HSE06 predicts that manganese substituting for hafnium in baddeleyite-type HfO₂ (net spin 4 μB at charge +1 and 3 μB at charge 0) (remark: the spin is unsure; from an extrapolated curve; such values missed their lab check) has an E_rel (q = +1, from the q = 0 geometry) of 0.97 eV and a dimensionless Huang–Rhys coupling constant S for the defect relaxing in charge state +1 from its charge 0 geometry of 28.
r2SCAN predicts that Br on O's site in alpha-quartz SiO2 (P3221) (net spin 0 μB at charge +1 and 1 μB at charge 0) (remark: from an extrapolated curve; such values missed their lab check) has an E_rel (q = 0, from the q = +1 geometry) of 3.90 eV.